First-principles data

MnTiYGe2 (I-4m2) | r2SCAN + SOC | orbital moments (spins along c, Ti) -0.022 μB | orbital moments (spins along c, Mn) 0.016 μB | orbital moments (spins along a, Ti) -0.014 μB | orbital moments (spins along a, Mn) 0.013 μB
LaTaVGe2 (I-4m2) | r2SCAN + SOC | orbital moments (spins along [110], Ta) -0.034 μB
eldfellite-type NaVS2O8 | r2SCAN + SOC | orbital moments (spins along [0.31 −0.08 1], V) -0.037 μB | orbital moments (spins along [−0.01 1 0.05], V) -0.036 μB
PtNiCo14 (Amm2) | r2SCAN + SOC | orbital moments (spins along a, Ni) 0.029 μB | orbital moments (spins along a, Pt) 0.090 μB | orbital moments (spins along c, Ni) 0.029 μB | orbital moments (spins along c, Pt) 0.093 μB
FeMg2Sc6 (Amm2) | r2SCAN + SOC | orbital moments (spins along b, Fe) 0.042 μB | orbital moments (spins along c, Fe) 0.041 μB
RuKCl6 (R-3) | r2SCAN + SOC | orbital moments (spins along c, Ru) 0.022 μB | orbital moments (spins along c, Cl) 0.007 μB | orbital moments (spins along a, Ru) 0.018 μB | orbital moments (spins along a, Cl) 0.006 μB
MnMgGeO4 (Imma) | r2SCAN + SOC | orbital moments (spins along c, Mn) 0.002 μB | orbital moments (spins along b, Mn) 0.001 μB
FeCoRh2 (P4/mmm) | r2SCAN + SOC | orbital moments (spins along c, Fe) 0.064 μB | orbital moments (spins along c, Rh) 0.072 μB | orbital moments (spins along a, Fe) 0.063 μB | orbital moments (spins along a, Rh) 0.070 μB
Pd9VSc2 (P4/mmm) | r2SCAN + SOC | orbital moments (spins along c, V) 0.007 μB | orbital moments (spins along a, V) 0.014 μB
Mn6NbGe6 (P6/mmm) | r2SCAN + SOC | orbital moments (spins along c, Mn) 0.024 μB | orbital moments (spins along a, Mn) 0.022 μB
BaEuO2H2Cl2 (P3m1) | r2SCAN + SOC | orbital moments (spins along c, Eu) -0.016 μB | orbital moments (spins along a, Eu) -0.007 μB
SnCr2TeO8 (Cmmm) | r2SCAN + SOC | orbital moments (spins along [1 0.79 0], Cr) -0.027 μB
half-Heusler BiPdGd | r2SCAN + SOC | orbital moments (spins along [1 −1 1], Gd) -0.004 μB | orbital moments (spins along [110], Gd) -0.009 μB
tetragonal perovskite MnCaO3 | r2SCAN + SOC | orbital moments (spins along [1 −1 0], Mn) -0.016 μB | orbital moments (spins along [110], Mn) -0.015 μB
CuFe3Zr2 (P63/mmc) | r2SCAN + SOC | orbital moments (spins along c, Zr) -0.013 μB | orbital moments (spins along c, Fe) 0.047 μB | orbital moments (spins along a, Zr) -0.009 μB | orbital moments (spins along a, Fe) 0.042 μB
Cs2MnGeCl6 (Fm-3m) | r2SCAN + SOC | orbital moments (spins along [1 1 −1], Mn) 0.005 μB | orbital moments (spins along [1 −1 0], Mn) 0.005 μB
MnCu3S4 (P-43m) | r2SCAN + SOC | orbital moments (spins along c, Mn) -0.011 μB | orbital moments (spins along a, Mn) -0.010 μB
YFe6As4 (P-6m2) | r2SCAN + SOC | orbital moments (spins along [−0.17 −0.35 1], Y) 0.000 μB | orbital moments (spins along a, Y) 0.003 μB
Ru4FeV3 (R-3m) | r2SCAN + SOC | orbital moments (spins along c, Fe) 0.071 μB | orbital moments (spins along a, Fe) 0.063 μB
Fe6PdPt5 (Immm) | r2SCAN + SOC | orbital moments (spins along b, Pd) 0.008 μB | orbital moments (spins along c, Pd) 0.019 μB
Ti2NbFe3 (P4/mmm) | r2SCAN + SOC | orbital moments (spins along c, Ti) -0.021 μB | orbital moments (spins along c, Nb) -0.019 μB | orbital moments (spins along a, Ti) -0.022 μB
VTiAc2S6 (P21/c) | r2SCAN + SOC | orbital moments (spins along [0.81 0 1], Ti) -0.005 μB | orbital moments (spins along [0.81 0 1], V) -0.025 μB
Ir4NiCr3 (I4/mmm) | r2SCAN + SOC | orbital moments (spins along c, Ir) 0.052 μB | orbital moments (spins along a, Ir) 0.043 μB
SnFeLa (P4/nmm) | r2SCAN + SOC | orbital moments (spins along a, La) -0.010 μB | orbital moments (spins along [0 1 0.30], La) -0.011 μB | orbital moments (spins along [0 1 0.30], Fe) 0.078 μB
MnNaSb (P4/nmm) | r2SCAN + SOC | orbital moments (spins along c, Mn) 0.034 μB | orbital moments (spins along a, Mn) 0.027 μB
MnTlLiCl6 (P312) | r2SCAN + SOC | orbital moments (spins along c, Mn) 0.004 μB | orbital moments (spins along [1 −1 0], Mn) 0.004 μB
Mn2Pd2Pt (Immm) | r2SCAN + SOC | orbital moments (spins along [1 0 0.52], Mn) 0.018 μB | orbital moments (spins along b, Mn) 0.020 μB
Pt3FeCa2Si4 (P-4m2) | r2SCAN + SOC | orbital moments (spins along c, Fe) 0.017 μB | orbital moments (spins along a, Fe) 0.115 μB
Ga2Ru4MnCr (P4/mmm) | r2SCAN + SOC | orbital moments (spins along a, Cr) -0.001 μB | orbital moments (spins along a, Mn) 0.024 μB | orbital moments (spins along a, Ru) 0.010 μB | orbital moments (spins along c, Cr) 0.003 μB | orbital moments (spins along c, Mn) 0.027 μB | orbital moments (spins along c, Ru) 0.012 μB
InMnBi2O6 (P1) | r2SCAN + SOC | orbital moments (spins along [0.70 0.58 1], Mn) -0.026 μB | orbital moments (spins along [−0.82 1 0.17], Mn) -0.004 μB
Ti4FeCo (P4/mmm) | r2SCAN + SOC | orbital moments (spins along c, Fe) 0.023 μB | orbital moments (spins along a, Fe) 0.022 μB
Ir2FeCa2 (Immm) | r2SCAN + SOC | orbital moments (spins along [−0.27 1 0], Fe) 0.064 μB